DFT results

Within r²SCAN+U+rVV10, potassium mercury manganese chloride (K₂HgMnCl₆) (P1̄, No. 2) is found to have a number of 3p electrons per chlorine atom in filled states of 5.7 and a barycentre of the filled part of the Cl 3p band referenced to the valence band edge Ev of -2.45 eV.
Within r²SCAN+U, Fe1 O6 Sb2 (P4₂/mnm, No. 136) is found to have a shear modulus of elasticity of 98.3 GPa, a Young's modulus (Y) of 253 GPa, a Poisson's coefficient ν of 0.29, a crystal density of 6.36 g/cc, a bulk modulus −V(∂P/∂V) of 194 GPa and a universal elastic anisotropy index of 1.1.
Within r2SCAN meta-GGA, potassium barium gold hydride (KBaAu₂H₆) (C2/c, No. 15) is found to have an interband imaginary permittivity ε″ at 0.5 eV of 22, an interband imaginary permittivity ε″ at 0.75 eV of 10, an interband imaginary permittivity ε″ at 1 eV of 6.7, an interband imaginary permittivity ε″ at 1.25 eV of 4.2, an interband imaginary permittivity ε″ at 1.5 eV of 3.1 and an interband imaginary permittivity ε″ at 2 eV of 1.8.
Within r2SCAN meta-GGA, K2IF7 (C2/c) is found to have an electron effective mass at 10° from the c axis of 3.3 mₑ, a conduction-band effective mass 10° off the bc-plane normal of 9.0 mₑ and an electron effective mass me* along the b direction of 17 mₑ.
Within r2SCAN meta-GGA, MgIn₆Sn intermetallic (P4/mmm, No. 123) is found to have an average QTAIM atomic volume of Mg of 9.0 Å^3, an average QTAIM atomic volume of In of 27.7 Å^3 and an average QTAIM atomic volume of Sn of 28.2 Å^3.
Ta₄W₃Rh intermetallic (Pmmm, No. 47) was studied in r2SCAN meta-GGA, where its (ρλ)_max (worst transport axis) equals 12.1 ×10⁻¹⁶ Ω m².
Ba4MgAg3 (Pmm2) was studied in r2SCAN meta-GGA, where its ΔHf equals -0.19 eV per atom.
hafnium titanium germanide (HfTi₂Ge) (Cmcm, No. 63) was studied in r2SCAN meta-GGA, where its largest spin magnetic moment in an atom-centered sphere equals 0.62 μB.
tin molybdenum fluoride (Sn₂MoF₈) (P1̄, No. 2) was studied in r²SCAN+U+rVV10, where its magnetization M equals 0.18 Bohr magnetons per atom.
Within r2SCAN meta-GGA, Pd₁₄AgAl intermetallic (Amm2, No. 38) is found to have a density of electronic states at εF of 1.10 per eV per atom.
Within r2SCAN meta-GGA, B4 H16 K1 Y1 (Cmcm, No. 63) is found to have a conduction-band effective mass along a of 1.2 mₑ, an electron effective mass me* along the b direction of 1.4 mₑ and an electron effective mass along the c axis of 3.1 mₑ.
copper manganese bromide (CuMn₅Br₁₂) (C2/m, No. 12) was studied in HSE06 hybrid DFT, where its calculated electronic band gap equals 1.60 eV.